First-principles data

Rh5Co (P4/mmm) / r2SCAN meta-GGA (remark: doubtful) / volume 13.4 Å³/atom